Computed values

Q: What does detailed balance with unit sticking on optB88-vdW//rev-vdW-DF2 give for c-C(CH2)CHCHCHCH/Rh(211) (remark: the same calculation in rev-vdW-DF2 missed its lab check on binding energies)?
A: The log₁₀ of the desorption rate coefficient in s⁻¹ at 200 °C is -19.4, the log₁₀ of the desorption rate coefficient in s⁻¹ at 300 °C is -12.8 and the log₁₀ of the desorption rate coefficient in s⁻¹ at 400 °C is -8.3.

Q: What does detailed balance with unit sticking on optB88-vdW//rev-vdW-DF2 give for adsorbed SiCl2 on the Si-terminated (011) facet of IrSi (axes chosen so that b < a < c) (remark: the same calculation in rev-vdW-DF2 missed its lab check on binding energies; some starts fell apart, so it may be short-lived)?
A: The log₁₀ of the desorption rate coefficient in s⁻¹ at 200 °C is -13.4, the log₁₀ of the desorption rate coefficient in s⁻¹ at 300 °C is -8.2 and the log₁₀ of the desorption rate coefficient in s⁻¹ at 400 °C is -4.5.

Task: estimate the detailed balance with unit sticking on rev-vdW-DF2 result for H2 adsorbed on the Pt (111) facet (remark: this method missed its lab check on binding energies).
Answer: log₁₀ of the desorption rate coefficient in s⁻¹ at 200 °C 11.6, log₁₀ of the desorption rate coefficient in s⁻¹ at 300 °C 11.6 and log₁₀ of the desorption rate coefficient in s⁻¹ at 400 °C 11.5

Task: estimate the detailed balance with unit sticking on r2SCAN+rVV10//rev-vdW-DF2 result for WI3 surface species on an WSi2(112) slab (tetragonal, Si-terminated) (remark: the same calculation in rev-vdW-DF2 missed its lab check on binding energies).
Answer: log₁₀ of the desorption rate coefficient in s⁻¹ at 200 °C -45.5, log₁₀ of the desorption rate coefficient in s⁻¹ at 300 °C -34.3 and log₁₀ of the desorption rate coefficient in s⁻¹ at 400 °C -26.5

Task: estimate the detailed balance with unit sticking on r2SCAN+rVV10//rev-vdW-DF2 result for AlH2Cp adsorbed on Al/Ir-terminated IrAl(110) (remark: the same calculation in rev-vdW-DF2 missed its lab check on binding energies; a bond is so stretched that an adsorbate may be little more than its pieces).
Answer: log₁₀ of the desorption rate coefficient in s⁻¹ at 200 °C -30.2, log₁₀ of the desorption rate coefficient in s⁻¹ at 300 °C -21.5 and log₁₀ of the desorption rate coefficient in s⁻¹ at 400 °C -15.5

Task: estimate the detailed balance with unit sticking on optB88-vdW//rev-vdW-DF2 result for Al(CH3)3 adsorbed on Mo(321) (remark: the same calculation in rev-vdW-DF2 missed its lab check on binding energies; some starts fell apart, so it may be short-lived).
Answer: log₁₀ of the desorption rate coefficient in s⁻¹ at 200 °C -6.7, log₁₀ of the desorption rate coefficient in s⁻¹ at 300 °C -2.4 and log₁₀ of the desorption rate coefficient in s⁻¹ at 400 °C 0.6

Q: What does detailed balance with unit sticking on optB88-vdW//rev-vdW-DF2 give for CH3CN adsorbed on Cu(111) (remark: the same calculation in rev-vdW-DF2 missed its lab check on binding energies)?
A: The log₁₀ of the desorption rate coefficient in s⁻¹ at 200 °C is 10.3, the log₁₀ of the desorption rate coefficient in s⁻¹ at 300 °C is 11.1 and the log₁₀ of the desorption rate coefficient in s⁻¹ at 400 °C is 11.5.

Q: What does detailed balance with unit sticking on optB88-vdW//rev-vdW-DF2 give for SiCl4 adsorbed on the Ru (0001) facet (remark: the same calculation in rev-vdW-DF2 missed its lab check on binding energies)?
A: The log₁₀ of the desorption rate coefficient in s⁻¹ at 200 °C is 9.7, the log₁₀ of the desorption rate coefficient in s⁻¹ at 300 °C is 10.7 and the log₁₀ of the desorption rate coefficient in s⁻¹ at 400 °C is 11.3.

Q: What does detailed balance with unit sticking on rev-vdW-DF2 give for Hdmap adsorbed on Ni/Si-terminated NiSi(111) (Hdmap: 1-dimethylamino-2-propanol) (remark: this method missed its lab check on binding energies)?
A: The log₁₀ of the desorption rate coefficient in s⁻¹ at 200 °C is 5.0, the log₁₀ of the desorption rate coefficient in s⁻¹ at 300 °C is 7.2 and the log₁₀ of the desorption rate coefficient in s⁻¹ at 400 °C is 8.7.

Task: estimate the detailed balance with unit sticking on r2SCAN+rVV10//rev-vdW-DF2 result for IrF5 adsorbed on the Ir (111) facet (remark: the same calculation in rev-vdW-DF2 missed its lab check on binding energies).
Answer: log₁₀ of the desorption rate coefficient in s⁻¹ at 200 °C -26.7, log₁₀ of the desorption rate coefficient in s⁻¹ at 300 °C -18.9 and log₁₀ of the desorption rate coefficient in s⁻¹ at 400 °C -13.4

Q: What does detailed balance with unit sticking on RPBE//rev-vdW-DF2 give for CH3C(CH2)NH2(ads) on β-Mo2N(001) (Mo/N-term.) (remark: the same calculation in rev-vdW-DF2 missed its lab check on binding energies)?
A: The log₁₀ of the desorption rate coefficient in s⁻¹ at 200 °C is 10.9, the log₁₀ of the desorption rate coefficient in s⁻¹ at 300 °C is 12.2 and the log₁₀ of the desorption rate coefficient in s⁻¹ at 400 °C is 13.1.

Task: estimate the detailed balance with unit sticking on r2SCAN+rVV10//rev-vdW-DF2 result for NO on the Mo/Si-terminated (110) surface of tetragonal MoSi2 (remark: the same calculation in rev-vdW-DF2 missed its lab check on binding energies; some starts fell apart, so it may be short-lived).
Answer: log₁₀ of the desorption rate coefficient in s⁻¹ at 200 °C -17.0, log₁₀ of the desorption rate coefficient in s⁻¹ at 300 °C -11.1 and log₁₀ of the desorption rate coefficient in s⁻¹ at 400 °C -6.9